Simulation summary

HSE06 hybrid DFT run on Na₄H₄TeS₃ (Cm, #8) finished: mean radius of the first coordination shell around the sodium site = 2.869 Å